- Si(100)-(2×1):H with one H on each dimer atom, etch step (*Si)2(*SiH)SiH + HF(g) → (*Si)2SiHF + *SiH2 (HF breaking the Si-Si dimer bond), 1.18 nm² cell: transition-state theory on rev-vdW-DF2//r2SCAN+rVV10 (remark: r2SCAN+rVV10 missed its lab check on barriers) log10 of the pseudo-first-order rate constant in s⁻¹ per free site, from the gas at 1 Torr and 25 °C -17.0, log10 of the pseudo-first-order rate constant in s⁻¹ per free site, from the gas at 1 Torr and 250 °C -8.3, log10 of the pseudo-first-order rate constant in s⁻¹ per free site, from the gas at 1 Torr and 600 °C -3.5, log10 of the rate constant (s⁻¹) from the adsorbed state at 25 °C -10.8, log10 of the rate constant (s⁻¹) from the adsorbed state at 250 °C -0.9